Simulation summary

LDA run on TiPd2Al (P63/mmc, no. 194) finished: computed band gap = 0.0 eV
HSE06 run on Y3ZnN (Pm-3m, no. 221) finished: computed band gap = 0.0 eV
DD-r²SCANH run on ThSnS3 (P21/m, no. 11) finished: computed band gap = 1.7 eV
PBEsol run on Hf4GaGe (P4/nbm, no. 125), m/n superlattice, m = 1, n = 1 finished: computed band gap = 0.0 eV
r²SCAN run on HfZrAl3 (C2), 4 + 4 superlattice finished: computed band gap = 0.0 eV
r²SCAN+rVV10 run on TaNb3Co2Ni2 (Cm, no. 8), m/n superlattice, m = 2, n = 2 finished: computed band gap = 0.0 eV
PBEsol run on NaCl-type InSb finished: computed band gap = 0.0 eV [experimental value: InSb (zincblende, F-43m): band gap = 0.18 eV (298 K)]
r²SCAN run on LaTaO4 (P2/c) finished: computed band gap = 4.4 eV
LC-ωPBE run on ordered Si0.5Sn0.25Ge0.25 (P-4m2, no. 115), m/n superlattice, m = 3, n = 3 finished: computed band gap = 4.8 eV
OFR2 run on Mg2Ag3Hg (P-3m1, no. 164) finished: computed band gap = 0.0 eV
rMS-RPBEl run on rock-salt ZrC finished: computed band gap = 0.0 eV
HSE06+D3(BJ) run on Ni2AsSe2, isolated sheet, parallel-stacked bilayer, Se on top of Se finished: computed band gap = 0.0 eV